r2SCAN+rVV10 run on ZnScInSe4 (P21/m) finished: calculated bandgap = 1.48 eV
r2SCAN run on orthorhombic AlIrMn2 (Cmcm) finished: maximum local moment m_max = 3.59 μB, net magnetization = 0.00 T, magnitude of the spin polarization at the Fermi level = 0.00 %, lowest energy among non-FM spin configurations, referenced to FM = -167 meV per magnetic atom
r2SCAN run on triclinic BaRb2Te2O8 (P-1) finished: formation energy from the elements = -1.66 eV per atom
r2SCAN run on rhombohedral Zn3TeO6 (R3) finished: shear elastic modulus = 53 GPa, Young's modulus = 143 GPa